At the HSE06 hybrid DFT level, Pb2Zn2Se3Te (C2) (remark: doubtful: it includes the strain energy of another functional's geometry) shows a formation energy from the elements of -0.5 eV per atom. At the r2SCAN meta-GGA level, Pd2NiSi4 (C2/m) (+0.8% uniaxial strain along [100]) shows a longest Si–neighbour distance in the first coordination sphere of 2.519 Å and a mean transverse normal strain of -0.302 %. At the HSE03 level, ZrCoSi3 (Cmmm) shows a calculated band gap of 0.0 eV. At the HSE06 hybrid DFT level, Au3NbSe3Te (R3m) shows a calculated direct gap Eg,dir of 2.082 eV and a median optical transition energy of 4.654 eV. According to r²SCAN+D3(BJ), C4H5N3O2 (P1) has a harmonic mean of the directional hole effective masses of 1.595 m_0. According to r2SCAN meta-GGA, Lu2InGa2N5 (I4mm) has a volumetric mass density of 9.401 g/cm^3, a mean nearest-neighbour distance of 2.099 Å, a cell parameter a of 3.290 Å, a unit-cell parameter c of 22.01 Å and a Lu-site bond length averaged over the 6 nearest neighbours of 2.332 Å. At the DFT (PBEsol) level, V7Co (I4/mmm) shows an elastic modulus C33 of 340.3 GPa, an elastic modulus C44 of 54.29 GPa, an isotropic Poisson ratio (VRH) of 0.350, a longitudinal acoustic velocity (polycrystalline average) of 6.629 km s⁻¹, a transverse sound velocity vt of the polycrystalline aggregate of 3.183 km s⁻¹ and a ΘD (elastic) of 459.9 K. At the MS-PBEl level, Bi2Ge3O9 (P63/m) (+1.5% (0001) biaxial strain, out-of-plane dimension fixed) shows a calculated direct gap Eg,dir of 3.409 eV.